Computed values

| compound | space group | system | theory | calculated E_gap [eV] |
|---|---|---|---|---|
| Cs3 Nb1 O8 | I-42m | on the lattice of Rb3NbO8 | HSE06 hybrid DFT | 4.75 |
| B1 Li1 Se2 | I-42d | - | HSE06 hybrid DFT | 2.84 |